First-principles data

SCAN gives HfZrAl6 (Cmcm) (remark: doubtful: it includes the strain energy of another functional's geometry) a mixing energy relative to ZrAl3 and HfAl3 in the Fmmm structure of 0.923 meV/atom.